First-principles data

MgCdSn2O6 in No. 146 (+4.5% strain applied along the [0001] axis) was studied in GGA-PBE, where its theoretical band gap equals 1.7 eV.